DFT results

KRbLaYTe2S2 in P2/m | r2SCAN+rVV10 | ΔE_f: -1.92 eV per atom